First-principles data

Q: What does GGA-PBE give for a (11-20)-oriented surface of AlInO3 (R3c) (5.2 Å thick)?
A: The IP is 6.37 eV.